Calculated properties

| crystal | symmetry | case | method | remark | result |
|---|---|---|---|---|---|
| Si0.5Ge0.5(100)-(2×1):H (one H per dimer atom) | - | etch step (*Si)SiH3 → *SiH + SiH2(g) (SiH2 leaving; once the site has reacted with 2 H2), reactive Si, pre-reaction bond lengths H 1.48, H 1.48, H 1.49, Si 2.35 Å, 1.48 Å and 2.35 Å bonds broken, 1.22 nm² supercell | r²SCAN+rVV10 | its k-points omit Γ, so the gap may be too wide; one random arrangement of the alloy | energy of the highest occupied state of the initial slab, referenced to vacuum -5.10 eV; lowest unoccupied level of the slab relative to the vacuum level before reaction -3.30 eV |
| Pt2Si | I4/mmm | freestanding (001) thin film (t = 1.89 nm), 13 atomic layers, Si-terminated on both sides, T = 300 K, transport along [010] | RPBE on rescaled r²SCAN geometries | not checked against measurements | width-normalised ballistic conductance for a chemical potential shift of -0.2 eV 10.3 G₀/nm; width-normalised ballistic conductance for a chemical potential shift of -0.1 eV 9.82 G₀/nm; width-normalised ballistic conductance for a chemical potential shift of +0.1 eV 10.0 G₀/nm; width-normalised ballistic conductance for a chemical potential shift of +0.2 eV 9.76 G₀/nm |
| AlN | - | nearest-neighbor Be_Al–Ca_Al pair, ground-state structure at each charge state q | DD-r²SCAN | not checked against measurements | (-1/0) defect level above the top of the valence band 1.25 eV; linear pressure coefficient of ε(0/-1) − E_VBM 9 meV/GPa; pressure derivative of the (0/-1) level depth below the conduction-band minimum 35 meV/GPa |
| clean GaAs(110) | - | Cl atom (in Cl2HSi; bonded to Si; one of 2 alike) of reacted SiHCl3 (split into Cl2HSi (on As) and Cl (on Ga)), adsorbate coverage of 0.74 per nm² | r²SCAN+rVV10 | other products may be lower | Cl-Si bond distance 2.03 Å; height above the topmost non-hydrogen atom of the adsorbate-free surface 3.1 Å |
| [WO2(C2H2O3)(OH)]− in water | - | distorted square pyramidal, singlet, ligand bound by 1 alcohol O and 1 carboxyl O; ligand, in any protonation state: glycolate | ωB97M-V/SMD//B3LYP-D4 with no outer waters | - | energy of the highest occupied molecular orbital -10.091 eV; LUMO energy level (E_LUMO, potentially a diffuse state) 0.860 eV; solvation free energy (continuum model) -254.1 kJ mol⁻¹; total dipole moment (COM origin) 1.25 D |
| amorphous In-Ga-Zn oxide (In:Ga:Zn = 5:1:6) | - | In atom (neighbours O at 2.14, 2.18, 2.19 and 2.21 Å; H at 1.88 Å; nearest metal In at 3.10 Å; 1.88 Å from the defect) at an O vacancy with one H 3.5 Å away (charge 0; as H on metal; the missing O was bonded to 3 In; the metals nearest to the vacant site are In at 2.0 Å, In at 2.3 Å, In at 2.5 Å, In at 2.8 Å and Zn at 3.4 Å) | r2SCAN | not checked against measurements; a learned potential made the glass; it may ionize in a larger cell; this method's Ga and In couplings were 30 to 70% too small in two measured radicals; the isotropic part lacks core polarization; this form is never the stable one in HSE06 | Fermi contact term for ¹¹⁵In 147 MHz; principal value of A(¹¹⁵In) with the smallest magnitude 137 MHz; intermediate-magnitude principal value of the ¹¹⁵In hyperfine tensor 138 MHz; strongest principal hyperfine coupling to the indium-115 nucleus 166 MHz |
| monoclinic HfO2 | P21/c | nearest-neighbor Si_Hf–Ti_Hf pair, ground-state structure at each charge state q | DD-r²SCAN | not checked against measurements | ΔV_rel (q = -1, EF = EV) 1.0 Å³; Ω_rel for q = -1 with EF at the conduction-band minimum -0.3 Å³ |
| (100) germanium with a 2×1 dimer reconstruction and every dimer atom singly Br-terminated | - | etch step (*Ge)2(*GeBr)GeBr + NH3(g) → (*Ge)2(*GeBr)Ge(NH2) + HBr(g) (NH3 replacing Br), supercell cross-section 1.28 nm² | r²SCAN+rVV10 | its k-points omit Γ, so the gap may be too wide | energy of the highest occupied state of the initial slab, referenced to vacuum -6.04 eV; lowest unoccupied level of the slab relative to the vacuum level before reaction -4.78 eV; highest occupied energy level of the slab relative to vacuum after the reaction step and removal of any gaseous product -5.88 eV; vacuum-aligned lowest unoccupied level of the product slab, free of gaseous products -4.58 eV |
| SiO2(101) (α-cristobalite, 4.9 single silanols/nm²) | - | band of the Si-O stretch of OH bonded to Si (the lower in wavenumber of 2 such; 2 modes per cell) at the reacting site after the step O-Ru(C5H5)(CO)2* + H2O → O-Ru(OH)(CO)2* + CpH (earlier: RuCpEt(CO)2 binds at O-H and loses Et as C2H6), supercell cross-section 1.6 nm² | PBEsol | the product may have lower forms | mean length of the bonds involved in the stretch 1.636 Å |
| CHCC(ads) on Rh(100) | - | - | rev-vdW-DF2 | - | shortest C–Rh bond length between adsorbate and surface 2.05 Å; longest C-C bond length in the adsorbate 1.43 Å; length of the C–H bond in the adsorbed state 1.10 Å |
| MgO | - | nearest-neighbor Al_Mg–B_Mg pair, charge +1, spin 1/2, about Cs symmetry, nucleus: O with 1 B at 1.53 Å and 5 Mg at 2.09 to 2.38 Å, 1.53 Å from the atom with the most spin | HSE06 | - | p contribution to the site's PAW-sphere spin magnetisation 0.020 electrons |
| second intermediate of the Si(OSiH3)(OH)2–OSiH3 cluster (modelling SiO2) during hydrolytic cleavage of its Si–O bond in water | - | 6 further explicit waters, in pure water, associative path; at this point: adduct | ωB97M-V/SMD//B3LYP-D4 | - | Wiberg bond index of the Si–O bond to the leaving group 0.36; central Si atomic charge (IAO) 1.88 e; IAO-derived partial atomic charge on the O being displaced -0.85 e |
| MoC | P-6m2 | migration of the silicon interstitial | RPBE on r²SCAN geometries | not checked against measurements | migration barrier within the (001) plane 1.78 eV; upper bound on the migration barrier for three-dimensional diffusion 4.76 eV; dissolution energy of Si at the rate-limiting saddle point (reference: bulk silicon) 6.31 eV |
| Ru | P63/mmc | Co randomly substituted for Ru, concentration of 12.0 per 100 lattice sites, magnetic moments initialized parallel | PBEsol | - | typical Co–Co nearest-neighbor distance 2.61 Å; typical separation of Co from its nearest Ru neighbour 2.56 Å; typical Ru–Ru nearest-neighbor distance 2.59 Å |
| gaseous Ta(NtBu)(NMe2)2 | - | name: (tert-butylimido)bis(dimethylamido)tantalum | G0W0@ωB97X-D3(BJ)//ωB97X-D3(BJ) | not checked against measurements | IE of occupied level 19, numbered from the top with degenerate levels merged 16.1 eV; IE of occupied level 20, numbered from the top with degenerate levels merged 17.1 eV; IE of occupied level 21, numbered from the top with degenerate levels merged 20.0 eV; IE of occupied level 22, numbered from the top with degenerate levels merged 21.9 eV; IE of occupied level 23, numbered from the top with degenerate levels merged 22.1 eV; IE of occupied level 24, numbered from the top with degenerate levels merged 22.9 eV |
| a 2-atom Sb cluster on Ir(111) | - | lowest form found, unreacted with the surface | PBEsol | the same calculation in r2SCAN+rVV10 missed its lab check | −E_form per atom of the adsorbed cluster, relative to isolated adatoms (positive = stable) -0.03 eV; E_(N−1) + E1 − EN (adsorbed clusters and isolated adatom) -0.07 eV; per-atom atomization energy of the supported cluster, to free atoms and the bare surface 4.93 eV |
| layered hexagonal phase of AlN containing beryllium at 8.33% and silicon at 8.33% of the cation sites, constrained to stay flat | - | zero pressure, one Al40Be4Si4N48 SQS | PBEsol | not checked against measurements | cell parameter a 3.250 Å; cell parameter c 4.166 Å |
| amorphous phosphosilicate with a 1:8 phosphorus-to-silicon atom ratio (represented by Si32P4O74) | - | reaction P-O + HBr → P-Br + H-O of one molecule with one P-O bond, one bond, 1.58 Å, low-TS and low-product site, attacked P: 4 O, leaving O: 1 P, 1 Si, at 143° to the bond | transition-state theory on r²SCAN+rVV10 | not checked against measurements; the glass is a bond-switching model; other bonds change too; may be several orders of magnitude too high; the highest of 2 saddles; a higher saddle may lie on the way; no tunnelling or back reaction | log₁₀ k (k in s⁻¹, from the reactant complex, 25 °C) -8.6 |
| β-Ga2O3 | C2/m | nearest-neighbor Hf_Ga–H_i pair, charge 0, on the Ga site with 6 O at 1.94 to 2.07 Å, atom: O with 2 Ga at 1.86 to 1.87 Å and 1 Hf at 2.05 Å, 2.1 Å from the defect | PBEsol ΔSCF on r²SCAN geometries | such values missed their lab check | O 1s BE shift referenced to the same crystallographic site in the pristine host 0.25 eV; O 1s binding energy minus its site-averaged value in the defect-free lattice 0.35 eV |
| vacuum-separated Hf0.5Zr0.5O2 (001) slab containing 8 cation planes and constructed from the tetragonal structure (space group P42/nmc) | - | indices based on a 3.6 × 3.6 × 5.2 Å unit cell, alternating Hf/Zr layers, 2 substitution(s) of 2 F for one O per 26 Å² on each side | r²SCAN+rVV10 | not checked against measurements; it may have no barrier to the lower form; only metastable | mean bond length of fluorine with 2 cation neighbours on the face of higher vacuum level E_vac 2.10 Å; average Bader charge of 2-fold cation-coordinated fluorine at the higher-vacuum-level surface -0.74 e; mean bond length of oxygen with 2 cation neighbours on the face of higher vacuum level E_vac 1.93 Å; average Bader charge of 2-fold cation-coordinated oxygen at the higher-vacuum-level surface -1.15 e |
| TaN | P-62m | W_Ta defect, most stable of the symmetry-inequivalent sites | RPBE on r²SCAN geometries | not checked against measurements; may not be converged with the cell's size | heat of solution of tungsten (references: bulk W and bulk Ta) 1.81 eV |
| layered hexagonal (held flat) Zn0.67Mg0.33O with La on 8.33% of the cation sites and compensating vacancies on 4.17% of the cation sites | - | stress-free, one quasi-random Zn26Mg16La4O48 cell | HSE06 on r²SCAN+rVV10 geometries | this method missed its lab check | calculated VBM–CBM gap (counting any defect levels) 3.08 eV |
| nitrogen substituting for oxygen near the interface of amorphous Al2O3 on amorphous In3GaZn2O8 | - | 6.9 Å from interface 1 in a-In3GaZn2O8, coordinated by 1 Ga, 1 In and 2 Zn | HSE06 | one site in one model; a metastable level; this method missed its lab check | E(0/-1) − EV, with EV of amorphous In3GaZn2O8 1.02 eV; Ec − E(0/-1), amorphous In3GaZn2O8 1.25 eV; E(0/-1) − EV, with EV of amorphous Al2O3 0.89 eV; Ec − E(0/-1), amorphous Al2O3 4.54 eV |
| HF2⁻ attack on a SiF3-OSi(OH)3 cluster representing SiO2 with Si–O bond rupture in aqueous medium | - | microsolvated by 6 extra waters, 1 mol/L etchant, associative route | LC-ωPBE-D3(BJ)/SMD//B3LYP-D4 | this method missed its lab check; the change with temperature is unreliable | decadic logarithm of the Eyring–Polanyi rate per bond in s⁻¹ at 80 °C with etchant at 1 mol dm⁻³ 8.1 |